First-principles data

* monoclinic Cs<sub>2</sub>Ta<sub>3</sub>Ru<sub>2</sub>MoTe<sub>6</sub> [Pm, monoclinic]: vdW-DF3-opt2 density ρ 7.66 g/cm³, ΔE vs. competing phases 15 meV atom⁻¹, electronic DOS g(E<sub>F</sub>) 0.31 per eV per atom
* rhombohedral AlSi<sub>2</sub>P [R3m, rhombohedral]: r2SCAN+rVV10 density ρ 2.32 g/cm³, ΔE vs. competing phases 81 meV atom⁻¹, energy of cohesion 4.51 eV per atom